Q: What does r2SCAN give for a (100)-oriented surface of Ti₃Te [No. 82] (Ti-terminated, with Te beneath)?
A: The surface energy σ is 1.5 J m⁻².

Task: estimate the r2SCAN result for a (100)-oriented surface of Ir₃Sn₇ [No. 229] (terminated by half a plane of Sn, with IrSn₄ beneath).
Answer: surface energy σ 0.9 J m⁻²

Q: What does r2SCAN with HSE06 band edges give for S-site F (FS) in BaAgScS₃ [No. 62] (direct coordinates 0.41 0.25 0.07, Wyckoff symbol 4c)?
A: The (+1/0) donor level above the valence band is 1.84 eV and the (+1/0) donor level below the conduction band is 0.04 eV.

Q: What does r2SCAN give for a (101)-oriented surface of Nb₄CoP [No. 124] (terminated by 2 Nb, with CoP beneath)?
A: The half the trace of the surface stress tensor (tensile positive) is 3.0 N/m.

Task: estimate the DD-RSH-CAM result for interstitial H in Hf3O3N2 [Cm] (remark: further charges may be stable).
Answer: (+1/-1) transition level above the valence band 3.38 eV and (+1/-1) transition level below the conduction band 1.98 eV

Q: What does r2SCAN with HSE06 band edges give for Li-site Ni (NiLi) in LiAg₂PS₄ [No. 121] (defect formation energy minimized over growth conditions) (remark: further charges may be stable)?
A: The defect formation enthalpy with the Fermi energy at midgap is 0.89 eV.

Q: What does HSE06 give for O vacancy in Ba3MgTa2O9 [P-3m1] (site 6i at 0.17 0.83 0.68) (remark: further charges may be stable)?
A: The (+2/+1) double donor level above the valence band is 3.44 eV, the (+2/+1) double donor level below the conduction band is 1.42 eV, the (+1/0) donor level above the valence band is 4.18 eV and the (+1/0) donor level below the conduction band is 0.68 eV.

Q: What does r2SCAN give for a (110)-oriented surface of Fe₂NiSi [No. 216] (Fe₂NiSi-terminated, with Fe₂NiSi beneath)?
A: The electron work function is 4.8 eV.